Calculated properties

rhombohedral niobium disulfide (space group No. 166), at 1 GPa / HSE06+D3(BJ) / calculated band gap: 0.00 eV [expt.: NbS2 (2H, P63/mmc) at ambient pressure: band gap = 0 eV (a metal, no gap)]
orthorhombic Au-Cu-Sn compound AuCu$_{4}$Sn$_{3}$ (space group No. 25) / r²SCAN+SOC / calculated band gap: 0.00 eV
CaIrGaMg (space group R3m) / r2SCAN / calculated band gap: 0.00 eV
orthorhombic gallium arsenate (space group No. 20) / PBEsol / calculated band gap: 3.37 eV
MgLi2SiSSe3 (space group Cm) / HSE06 / calculated band gap: 3.46 eV
orthorhombic Ba$_{4}$SeS$_{2}$Te (space group No. 47), +1% uniaxial deformation along [001] / r²SCAN0+SOC / calculated band gap: 3.33 eV
orthorhombic W-Cr-Mo compound W$_{2}$CrMo$_{3}$ (space group No. 38) / PBEsol / calculated band gap: 0.00 eV
tetragonal Ti-Ta-Nb compound TiTa$_{2}$Nb$_{3}$ (space group No. 123), +3% uniaxial deformation along [110] / HSE06 / calculated band gap: 0.00 eV
Na2CdSnTe4 (space group I-4) / r²SCAN+rVV10 / calculated band gap: 1.52 eV
rhombohedral LiScSnPbO$_{6}$ (space group No. 146) / MGGAC / calculated band gap: 2.48 eV
rhombohedral Be$_{3}$Zn$_{2}$SeTe$_{4}$ (space group No. 160), -2.25% strain along the [11-20] axis, no transverse cell relaxation / HSE06 / calculated band gap: 2.12 eV
rhombohedral HgCd$_{3}$S$_{3}$Se (space group No. 160) / B3LYP / calculated band gap: 1.31 eV